When Na2 Nb1 O6 Ta1 [P4mm] is calculated with HSE06@PBE, the calculated band gap is 3.82 eV.
In experiments on Fe1 Pd1 (CuAuI type, P4/mmm), the ordered moment is 2.85 μB (for Fe). When Fe1 Pd1 [R$\bar{3}$m] is calculated with SCAN, the DOS near E$_F$ (about ±0.4 eV) is 0.823 states/eV per atom, the spin polarization around the Fermi energy is -67.65 % and the maximum local spin moment is 3.131 μ_B.